First-principles data

- the reaction (CH3)3CNH2* → (CH3)3CNH* + H* on Mo(110) precovered with 1.1 PhMe per nm², 1.75 nm² cell: RPBE//rev-vdW-DF2 (remark: any barrier to entering the layer is left out) energy of the transition state relative to the gas-phase reactant 0.72 eV
- CH3CH2I(ad) → CH3CHI(ad) + H(ad) on Cp/Ir(111) (Cp precoverage 1.9 × 10¹⁴ cm⁻²), 1.61 nm² cell: RPBE//rev-vdW-DF2 (remark: the layer has a lower arrangement that the search missed; any barrier to entering the layer is left out; further bonds break past the saddle) energy of the transition state relative to the gas-phase reactant 1.51 eV
- reaction cyclo[CH2CH2CH2CH2CH2]* → cyclo[CH2CH2CH2CH2CH]* + H* on Si/Ti-terminated C54-TiSi2(131) (axes a < b < c): RPBE//rev-vdW-DF2 energy of the transition state relative to the gas-phase reactant 1.04 eV
- O2* → 2 O* on Cl-precovered Rh(211) (5.6 Cl/nm²), 1.07 nm² cell: rev-vdW-DF2 (remark: this method missed its lab check on clean surfaces' barriers; any barrier to entering the layer is left out; the saddle is mainly another motion than the bond's breaking) energy of the transition state relative to the gas-phase reactant -0.96 eV
- reaction Al(CH3)2(Cp)* → Al(CH3)(Cp)* + CH3* on Al-terminated NiAl(100): r²SCAN+rVV10//rev-vdW-DF2 (remark: the same calculation in rev-vdW-DF2 missed its lab check) energy of the transition state relative to the gas-phase reactant -2.28 eV
- reaction Ru(C6H6)(chd)* → Ru(cyclo[CCHCHCHCHCH])(chd)* + H* on Ru(10-15) precovered with 1.2 chd per nm², 1.69 nm² cell, chd: 1,3-cyclohexadiene: r²SCAN+rVV10//rev-vdW-DF2 (remark: the same calculation in rev-vdW-DF2 missed its lab check on clean surfaces' barriers) energy of the transition state relative to the gas-phase reactant -3.05 eV, energy of the transition state less that on the clean surface, both relative to the gas 1.39 eV
- Al(CH3)2F(ads) → Al(CH3)2(ads) + F(ads) on the Pt(111) surface: RPBE//rev-vdW-DF2 (remark: the barrier may be far too high, as the path may not begin at the reactant's lowest pose; a reactant or product has no intact minimum) energy of the transition state relative to the gas-phase reactant 0.41 eV
- elementary step SiI3OCH(CH2N(CH3)2)(CH3)* → SiI3* + dmap* on Ni/Si-terminated NiSi(010), axis setting b < a < c, dmap: 1-dimethylamino-2-propoxide: r²SCAN+rVV10//rev-vdW-DF2 (remark: the same calculation in rev-vdW-DF2 missed its lab check; the path may rise further; it probably has a faster way to split; only an estimate, as no saddle converged) energy of the transition state relative to the gas-phase reactant -1.74 eV
- reaction Ru(acac)2(CO)2* → Ru(acac)2(CO)* + CO* on Al-terminated RuAl(100) precovered with 2.5 CH3 per nm², 1.61 nm² cell, acac: acetylacetonate: r²SCAN+rVV10//rev-vdW-DF2 (remark: the same calculation in rev-vdW-DF2 missed its lab check on clean surfaces' barriers; any barrier to entering the layer is left out) energy of the transition state relative to the gas-phase reactant -3.41 eV
- the reaction SiH3N(CH3)2* → SiH2N(CH3)2* + H* on Si-terminated NbSi2(10-12) precovered with 16.3 F per nm², 1.53 nm² cell: optB88-vdW//rev-vdW-DF2 (remark: the same calculation in rev-vdW-DF2 missed its lab check on clean surfaces' barriers; the layer has a lower arrangement that the search missed; the surface itself rearranges; the layer rearranges into a higher form than its reference, and a lower one may exist; may include a further rebuilding of the surface) energy of the transition state relative to the gas-phase reactant 0.37 eV
- surface reaction SiCl4_ad → SiCl3_ad + Cl_ad on Si-terminated MoSi2(112) (tetragonal phase) in the presence of 14.5 coadsorbed F per nm², 1.24 nm² cell: optB88-vdW//rev-vdW-DF2 (remark: the same calculation in rev-vdW-DF2 missed its lab check on clean surfaces' barriers; the layer has a lower arrangement that the search missed; the saddle has no imaginary mode on a rigid slab; the surface itself rearranges; may include a further rebuilding of the surface; the saddle is mainly another motion than the bond's breaking) energy of the transition state relative to the gas-phase reactant 2.48 eV, energy of the transition state less that on the clean surface, both relative to the gas 2.12 eV
- reaction AlH3(N(CH3)3)* → AlH2(N(CH3)3)* + H* on Al-terminated γ-TiAl(110) precovered with 7.3 Br per nm², 1.37 nm² cell: r²SCAN+rVV10//rev-vdW-DF2 (remark: the same calculation in rev-vdW-DF2 missed its lab check on clean surfaces' barriers; the layer has a lower arrangement that the search missed; the surface itself rearranges; counts from the reactant's rearranged layer; the top may be too high, as its layer is in a higher form than the reactant's; may include a further rebuilding of the surface; any barrier to entering the layer is left out; the slab's lower magnetic state isn't used) energy of the transition state relative to the gas-phase reactant -1.94 eV